DFT results

With r2SCAN+rVV10, we obtain for C15H12CrN2O2S2 in P-1 an E_f of -0.08 eV atom⁻¹.

With r2SCAN+rVV10, we obtain for CsBaAsSe4 in P21/m an E_f of -1.17 eV atom⁻¹.

With DFT-r2SCAN, we obtain for Hf2RuGe2 in P4/mbm an E_f of -0.73 eV atom⁻¹.

With DFT-r2SCAN, we obtain for MnPd5Zn2 in I4/mmm an E_f of -0.51 eV atom⁻¹.

Calculations on C15H18F2O4 in P21 with r2SCAN+rVV10 yield an E_f of -0.37 eV atom⁻¹.

Calculations on Rb2MoOBr5 in I4mm with r2SCAN+U+rVV10 yield an E_f of -1.45 eV atom⁻¹.

Calculations on Li2NpCl6 in P42/mnm with DFT-r2SCAN yield an E_f of -2.13 eV atom⁻¹.

Calculations on C2H4N4 in Cc with r2SCAN+rVV10 yield an E_f of 0.03 eV atom⁻¹.